Simulation summary

formula & case & theory & remark & result \\
\hline
m-HfO2(-111), bare before treatment, with S on O sites at 6.9 nm⁻² & recoil ejection of Hf from the surface, Hf sitting 1.21 Å below the top atom, 5-fold coordinated to substrate S, one run after a 16.09 eV kick straight out along the normal, lateral cell area 1.31 nm², 0 K & r²SCAN molecular dynamics & - & potential energy change at 109.37 fs 9.42 eV; potential energy change at 133.37 fs 11.56 eV; potential energy change at 232.68 fs 12.85 eV \\
initially bare Al(110), then modified (added Cl: 8.9 per nm²) & recoil ejection of AlCl2 from the surface, kick along the outward normal to the group AlCl2 as a whole, which has 2 Al-Cl bonds to the surface and whose Al lies 1.66 Å below the highest atom, 0.90 nm² cell at 0 K, one trajectory after a recoil of 3.123 eV & r²SCAN molecular dynamics & may be off, as the trajectory didn't conserve energy well & potential energy change at 22.67 fs 0.42 eV; potential energy change at 45.73 fs 1.02 eV; potential energy change at 80.79 fs 1.05 eV; potential energy change at 131.44 fs 1.22 eV; potential energy change at 174.29 fs 1.34 eV; potential energy change at 213.25 fs 1.31 eV \\
α-quartz (SiO2) (0001) with 9.7 geminal silanols per nm² and 5.6 per nm² of added HCl & one impact of a neutral 25 eV Ar atom, incident along the normal, on a line that passes 1.41 Å from Cl 2.6 Å above the top and 1.92 Å from H 2.7 Å above the top, slab at 0 K, depths below the host's highest atom, negative above it & r²SCAN molecular dynamics & the total energy wasn't well conserved; one trajectory, not a mean & potential energy change at 1.2 fs 0.00 eV; potential energy change at 7.1 fs 0.11 eV; potential energy change at 13 fs 0.88 eV; potential energy change at 19 fs 3.72 eV; potential energy change at 24.1 fs 5.79 eV; potential energy change at 26.7 fs 5.13 eV \\
H-passivated Si(111) (initially one H per top-layer Si) with HF added at a coverage of 3.5 nm⁻² & recoil ejection of F from the surface, T = 0 K, cell area A = 1.15 nm², E_recoil = 4.66 eV, outward and ⊥ surface, F bound to 1 surface Si, height −0.28 Å relative to the topmost atom, single trajectory & r²SCAN molecular dynamics & may be off, as the trajectory didn't conserve energy well & potential energy change at 8.06 fs 0.82 eV; potential energy change at 17.01 fs 1.71 eV; potential energy change at 36.51 fs 1.98 eV; potential energy change at 56.01 fs 3.12 eV; potential energy change at 146.01 fs 4.14 eV; potential energy change at 285.51 fs 3.45 eV \\